hydroxylated α-cristobalite SiO$_2$(101) with 4.9 single silanols per nm², reaction O-Hf(NEtMe)3* + HCOOH → O-Hf(NEtMe)2(O2CH)* + HNEtMe (co-reactant's ligand exchange; following O-H* + Hf(NEtMe)4 → O-Hf(NEtMe)3* + HNEtMe; the grafted Hf is bonded to one O and one OH of the surface), periodic surface cell, 1.63 nm² by rev-vdW-DF2//r2SCAN+rVV10 (remark: r2SCAN+rVV10 missed its lab check on barriers; a higher saddle may lie on the way; a lower path may exist; includes a rearrangement after desorption; the saddle may be that of another motion) => maximum uphill energy along the full pathway through desorption, from any state to any later one 0.52 eV
H-covered Si(001)-2×1, strained by +1.5% in its plane, reaction H* + H* → H2(g) (recombinative desorption; both atoms leave one Si atom) with both atoms from the first of two neighbouring top atoms that aren't dimerised (SiH-H and SiH-H), 2.44 nm² cell by HSE06-D3(BJ)//r2SCAN+rVV10 (remark: r2SCAN+rVV10 missed its lab check on barriers; includes a rearrangement after desorption) => maximum uphill energy along the full pathway through desorption, from any state to any later one 1.99 eV